Compound & Case & Method & Remark & Desorption energy, ΔE_des [eV] \\
\hline
otherwise H-covered InP(001)-2×2 & reaction CH3* → CH3(g) (desorption of a radical) at a surface P atom, one H on each dimer, a neighbouring P bears H, 1.39 nm² cell & r2SCAN+rVV10 & not checked against measurements & 2.96 \\
otherwise H-covered diamond(111) & reaction CH3* → CH3(g) (desorption of a radical) at a surface C atom, a neighbouring C bears H, 0.88 nm² cell & r2SCAN+rVV10 & not checked against measurements & 3.42 \\
otherwise clean AlAs(110) & reaction H* → H(g) (desorption of a radical) at a surface Al atom, a neighbouring As bears nothing, 1.36 nm² cell & rev-vdW-DF2//r2SCAN+rVV10 & not checked against measurements & 1.72 \\
H/AlN(0001) & reaction H* → H(g) (desorption of a radical) at a surface Al atom, three-quarters of the surface atoms H-terminated, A = 1.00 nm² per cell & RPBE//r2SCAN+rVV10 & not checked against measurements & 3.51 \\
otherwise clean GaAs(111)A-2×2 & reaction H* → H(g) (desorption of a radical) at a surface Ga atom, nothing adsorbed on one neighboring As, simulation cell of 1.66 nm² & HSE06-D3(BJ)//r2SCAN+rVV10 & not checked against measurements & 1.53 \\
4H-SiC(11-20), otherwise H-terminated & reaction Cl* → Cl(g) (desorption of a radical) at a surface Si atom, C-H at a neighbouring site, 1.07 nm² periodic surface cell & r2SCAN+rVV10 & not checked against measurements & 4.85 \\
H-covered GaN(0001)-2×2 with N adatoms & reaction H* → H(g) (desorption of a radical) at a surface N adatom, 1.05 nm² cell & r2SCAN+rVV10 & not checked against measurements & 4.85 \\
otherwise H-terminated 4H-SiC(0001) with bilayer steps & reaction CH3* → CH3(g) (desorption of a radical) at a surface C atom at a step's edge, C-H at a neighbouring site, 2.62 nm² periodic surface cell & rev-vdW-DF2//r2SCAN+rVV10 & not checked against measurements & 3.46 \\
H-passivated GaN(0001), except at the reaction site & reaction Cl* → Cl(g) (desorption of a radical) at a surface Ga atom, H on 3 of every 4 surface atoms, including a neighbouring Ga, 1.05 nm² slab cell & ωB97M-V//r2SCAN+rVV10 & not checked against measurements & 4.81 \\
otherwise clean InP(001) with the (2×4) mixed-dimer reconstruction & reaction Cl* → Cl(g) (desorption of a radical) at a surface In atom, nothing adsorbed on one neighboring P, simulation cell of 2.77 nm² & r2SCAN+rVV10 & not checked against measurements & 2.81 \\
otherwise H-covered GaP(001)-2×2 & reaction CH3* → CH3(g) (desorption of a radical) at a surface P atom, one H on each dimer, a neighbouring P bears H, 1.18 nm² cell & r2SCAN+rVV10 & not checked against measurements & 3.11 \\
otherwise clean (001) surface of GaAs in the β2(2×4) structure & reaction Cl* → Cl(g) (desorption of a radical) at a surface Ga atom at the trench's edge, nothing adsorbed on one neighboring As, simulation cell of 2.55 nm² & HSE06-D3(BJ)//r2SCAN+rVV10 & not checked against measurements; a carrier lies partly on the slab's underside; its electronic state is in doubt & 2.69 \\